DFT results

r2SCAN+rVV10 predicts that ZnGa2O4 (100) with an Ag (100) overlayer has a smallest cross-interface atomic separation of 2.21 Å and an interfacial dipole shift of -1.40 eV.
r2SCAN+rVV10 predicts that Pd3S (001) with a Sn (101) overlayer has a smallest cross-interface atomic separation of 2.66 Å.
DFT (r2SCAN) gives trigonal YAl2Si2 [P-3m1, trigonal] a magnetization M of 0.00 μ_B/atom.
r2SCAN+rVV10 with HSE06 band edges gives SnTe (110) with an InAs (110) overlayer a barrier height for holes going from InAs to SnTe of -0.824 eV and a barrier height for electrons going from SnTe to InAs of -0.787 eV.
r2SCAN+rVV10 gives LaCuOS (001) with a TaC (100) overlayer (remark: this method failed a lab check: work of separation) an interfacial work of separation of 1.63 J/m2.
r2SCAN+rVV10 gives YNi2 (111) with an In (101) overlayer an interfacial work of separation of 2.82 J/m2, a smallest cross-interface atomic separation of 2.59 Å and a contact potential difference of 0.282 eV.
r2SCAN+rVV10 gives P-3m1 TiSe2(0001) on Pmc21 AlGaN2(010) [wurtzite (10-10)] a smallest cross-interface atomic separation of 2.62 Å and an interfacial dipole shift of 0.0712 eV.
r2SCAN+rVV10 predicts that cubic TaN (100) with a CuS (0001) overlayer has a smallest cross-interface atomic separation of 2.05 Å.
DFT (r2SCAN) gives tetragonal NaNi4Zn8 [I4/mmm, tetragonal] a V/N of 13.6 Å³ per atom.
r2SCAN+rVV10 predicts that hexagonal MoTe2 (0001) with a KErS2 (0001) overlayer has an interfacial work of separation of 0.212 J/m2, a smallest cross-interface atomic separation of 3.46 Å and an interfacial dipole shift of -1.85 eV.
r2SCAN+rVV10 with HSE06 band edges predicts that a Cr (110)/La2SiO5 (100) (X1 oxyorthosilicate structure) stack has a ΦBn of 2.07 eV.
r2SCAN with HSE06 band edges predicts that a film of Be on GaAs (110) (remark: this method failed a lab check: a barrier's change between two contacts on one III–V crystal; this method failed a lab check: a barrier's change between two nitrides or other such compounds on Si or Ge) has a ΦBn of 0.396 eV and a ΦBp of 0.829 eV. Experiment gives Be on GaAs a Schottky barrier for electrons of 0.82 eV (298 K, vacuum-cleaved surface, capacitance intercept).